Calculated properties

crystal & symmetry & theory & result \\
\hline
SrMn2PtTe6 & P1, no. 1 & DFT (r2SCAN) & net spin moment 0.00 μ_B/atom \\
orthorhombic zinc silicon nitride & - & AFQMC on the volume (with the RPA's size correction) & bulk modulus K calculated with AFQMC 214 GPa; AFQMC atomic volume 10.35 A^3/atom; relative change in cell volume on going from DFT to auxiliary-field QMC 0.7 % \\